DFT results

| Crystal | System | Theory | Remark | Result |
|---|---|---|---|---|
| a-In–Ga–Zn–O with cation ratio In:Ga:Zn = 3:2:1 | O atom (bonded to 4 In at 2.07 to 2.30 Å), defect-free, quenched sample 6 | r²SCAN with semicore states | such values missed their lab check; a learned potential made the glass | electric quadrupole coupling constant C_Q of the O-17 nucleus -1.61 MHz |
| indium zinc oxide (amorphous, 5 In per 1 Zn) | O atom (bonded to 3 In and 1 Zn; 3.26 Å from the defect) at an O vacancy holding one H (charge +1; as H on metal; the missing O was bonded to 4 In; nearest metals In at 2.1 Å, In at 2.2 Å, In at 2.2 Å, In at 2.4 Å and In at 3.8 Å) | LAK on r²SCAN geometries | such values missed their lab check; a learned potential made the glass; includes a lasting rearrangement of the glass | electric quadrupole coupling constant C_Q of the O-17 nucleus -3.04 MHz |
| indium gallium oxide (amorphous, 3 In per 1 Ga) | O atom (bonded to 2 In and 1 Ga; 2.28 Å from the defect) at an O vacancy (charge +2; the missing O was bonded to 3 In and 1 Ga; nearest metals In at 2.0 Å, In at 2.0 Å, Ga at 2.2 Å, In at 2.6 Å and Ga at 3.7 Å) | r²SCAN | such values missed their lab check; a learned potential made the glass | electric quadrupole coupling constant C_Q of the O-17 nucleus 6.21 MHz; asymmetry parameter of the nuclear quadrupole interaction 0.33 |
| InGaZnO4 in the amorphous phase | O atom (bonded to 1 In, 1 Ga and 2 Zn; to 1 Ga and 3 Zn without the defect; 2.51 Å from the defect) at interstitial H (charge -1; as H on metal; nearest metals Ga at 1.7 Å, Zn at 1.7 Å, Zn at 2.7 Å, Ga at 3.3 Å and Ga at 3.3 Å) | r²SCAN | such values missed their lab check; a learned potential made the glass; usually not the lowest form at this charge; includes a lasting rearrangement of the glass | electric quadrupole coupling constant C_Q of the O-17 nucleus -1.89 MHz; asymmetry parameter of the nuclear quadrupole interaction 0.70 |
| a-In–Ga–Zn–O with cation ratio In:Ga:Zn = 1:4:1 | O atom (bonded to 1 In, 2 Ga and 1 Zn at 1.83 to 2.11 Å), defect-free, quenched sample 7 | r²SCAN with semicore states | such values missed their lab check; a learned potential made the glass | electric quadrupole coupling constant C_Q of the O-17 nucleus -2.71 MHz |
| amorphous In-Zn oxide (In:Zn = 1:2) | O atom (bonded to 1 In and 3 Zn at 2.00 to 2.20 Å), defect-free, quenched sample 3 | LAK on r²SCAN geometries | such values missed their lab check; a learned potential made the glass | electric quadrupole coupling constant C_Q of the O-17 nucleus -2.74 MHz |
| amorphous In-Ga oxide (In:Ga = 1:2) | O atom (bonded to 2 In and 1 Ga; 3.54 Å from the defect) at interstitial H (charge -1; as H on metal; nearest metals In at 1.9 Å, In at 2.0 Å, Ga at 3.2 Å, Ga at 3.2 Å and In at 3.5 Å) | r²SCAN | such values missed their lab check; a learned potential made the glass; usually not the lowest form at this charge; includes a lasting rearrangement of the glass | electric quadrupole coupling constant C_Q of the O-17 nucleus 5.07 MHz; asymmetry parameter of the nuclear quadrupole interaction 0.27 |
| amorphous In-Ga-Zn oxide (In:Ga:Zn = 10:1:1) | O atom (bonded to 3 In and 1 Ga at 2.06 to 2.31 Å), defect-free, quenched sample 7 | r²SCAN with semicore states | such values missed their lab check; a learned potential made the glass | electric quadrupole coupling constant C_Q of the O-17 nucleus 1.71 MHz |
| amorphous Ga-Zn oxide (Ga:Zn = 2:1) | O atom (bonded to 1 Ga and 2 Zn; to 1 Ga and 3 Zn without the defect; 3.77 Å from the defect) at interstitial H (charge -1; as a hydroxyl; nearest metals Ga at 2.5 Å, Ga at 2.7 Å, Ga at 3.1 Å, Ga at 3.3 Å and Ga at 3.3 Å) | LAK on r²SCAN geometries | such values missed their lab check; a learned potential made the glass; metals trap two of the electrons; includes a lasting rearrangement of the glass | electric quadrupole coupling constant C_Q of the O-17 nucleus 4.62 MHz |
| a-In–Ga–Zn–O with cation ratio In:Ga:Zn = 2:3:1 | O atom (bonded to 1 In and 2 Ga; 3.32 Å from the defect) at an O vacancy holding two H (charge 0; as two H on metals; the missing O was bonded to 1 In and 2 Ga; nearest metals Ga at 1.8 Å, In at 2.2 Å, Ga at 2.4 Å, Ga at 3.4 Å and Ga at 3.8 Å) | HSE06 on r²SCAN geometries | such values missed their lab check; a learned potential made the glass | electric quadrupole coupling constant C_Q of the O-17 nucleus 2.99 MHz |
| amorphous Ga-Zn oxide (Ga:Zn = 1:1) | O atom (bonded to 2 Ga and 2 Zn at 1.85 to 2.21 Å), defect-free, quenched sample 7 | r²SCAN with semicore states | such values missed their lab check; a learned potential made the glass | electric quadrupole coupling constant C_Q of the O-17 nucleus 3.78 MHz |
| Ga2O3 in the amorphous phase | O atom (bonded to 3 Ga; 3.18 Å from the defect) at interstitial H (charge -1; as H on metal; nearest metals Ga at 1.6 Å, Ga at 2.5 Å, Ga at 3.0 Å, Ga at 3.2 Å and Ga at 3.3 Å) | LAK on r²SCAN geometries | such values missed their lab check; a learned potential made the glass; usually not the lowest form at this charge; includes a lasting rearrangement of the glass; the sign means little, as η is near 1 | electric quadrupole coupling constant C_Q of the O-17 nucleus -4.73 MHz |
| indium zinc oxide (amorphous, 1 In per 3 Zn) | O atom (bonded to 2 In and 2 Zn at 1.98 to 2.22 Å), defect-free, quenched sample 5 | r²SCAN with semicore states | such values missed their lab check; a learned potential made the glass | electric quadrupole coupling constant C_Q of the O-17 nucleus -1.70 MHz |
| a-In–Ga–Zn–O with cation ratio In:Ga:Zn = 5:1:6 | O atom (of a hydroxyl; neighbours Zn at 2.01 Å (which has 4 O), Zn at 2.08 Å (4 O), Zn at 2.14 Å (5 O); H at 0.974 Å; 0.97 Å from the defect) at interstitial H (charge +1; as a hydroxyl; nearest metals Zn at 2.5 Å, Zn at 2.5 Å, Zn at 2.5 Å, Zn at 2.6 Å and Zn at 2.8 Å) | HSE06 on r²SCAN geometries | such values missed their lab check; a learned potential made the glass; includes a lasting rearrangement of the glass | electric quadrupole coupling constant C_Q of the O-17 nucleus -5.57 MHz; asymmetry parameter of the nuclear quadrupole interaction 0.18 |
| amorphous In-Ga oxide (In:Ga = 2:1) | O atom (bonded to 3 In and 1 Ga; 3.71 Å from the defect) at an O vacancy (charge 0; the missing O was bonded to 4 In; nearest metals In at 1.7 Å, In at 1.9 Å, In at 2.3 Å, In at 2.4 Å and Ga at 3.5 Å) | HSE06 on r²SCAN geometries | such values missed their lab check; a learned potential made the glass; it may ionize in a larger cell | electric quadrupole coupling constant C_Q of the O-17 nucleus 3.52 MHz |
| a-In–Ga–Zn–O with cation ratio In:Ga:Zn = 3:1:1 | O atom (bonded to 2 In and 1 Ga; 3.58 Å from the defect) at an O vacancy (charge +2; the missing O was bonded to 3 In and 1 Zn; nearest metals Zn at 2.1 Å, In at 2.3 Å, In at 2.4 Å, In at 2.6 Å and Ga at 3.8 Å) | r²SCAN | such values missed their lab check; a learned potential made the glass | electric quadrupole coupling constant C_Q of the O-17 nucleus 5.15 MHz; asymmetry parameter of the nuclear quadrupole interaction 0.69 |